an O vacancy near the interface of amorphous La2O3 on amorphous SiO2, 4.9 Å into the amorphous La2O3 from interface 2, at a site bonded to 4 La by TASK (remark: one site in one model; the glass itself may hold the carrier; the same calculation in HSE06 missed its lab check) => (+1/0) charge transition level above the a-La₂O₃ VBM 4.11 eV
near-interface oxygen vacancy in a-La₂O₃/a-HfO₂, z = 5.2 Å into a-HfO₂ (z = 0 at interface 2), bonding neighbors: 3 Hf by r2SCAN (remark: one site in one model; a metastable level in HSE06; the glass itself may hold the carrier; includes a wider rearrangement of the stack; not converged with the cell's size; a lower structure may be missing; the same calculation in HSE06 missed its lab check) => (+2/+1) charge transition level above the a-La₂O₃ VBM 3.13 eV